- Ge_Nb in a-Ni₆₀Nb₄₀, site-averaged: RPBE on r2SCAN geometries (remark: not checked against measurements; a learned potential made the glass; only 1 site gave a value; sites were chosen for an easy hop of the host's atom) ΔE‡ for the hop into a neighboring Nb vacancy 0.25 eV